Calculated properties

Task: estimate the DFT-r2SCAN result for Rh_i in amorphous Ta2O5 (net charge +2, mean of per-cell minimum-energy sites) (remark: a learned potential made the glass).
Answer: Bader charge of Rh 1.09 e and net spin moment 1 μB

Q: What does DFT-r2SCAN give for interstitial Rh diffusion in hexagonal WC (P-6m2, #187)?
A: The QTAIM (Bader) net atomic charge of Rh at the saddle point is -0.52 e, the Rh magnetic moment at the saddle point is 0 μB, the V_rel (saddle point) is 19.3 Å³, the d_min(Rh-C) at the TS is 2.06 Å and the d_min(Rh-W) at the TS is 2.33 Å.